DFT results

Compound; Space group; System; Method; Remark; Isotropic component of the ¹⁷⁷Hf hyperfine tensor [MHz]; ¹⁷⁷Hf anisotropic hyperfine parameter b (A∥ = a + 2b) [MHz]
HfO2; Pca21; complex formed by interstitial H and La at the Hf position, charge +1, spin 1/2, about C1 symmetry, nucleus: Hf with 7 O at 2.02 to 2.24 Å, 2.11 Å from the atom with the most spin; HSE06; "a lower, rearranged state exists; the electron may be partly the host's own; the isotropic part lacks core polarization"; -25.4; -0.94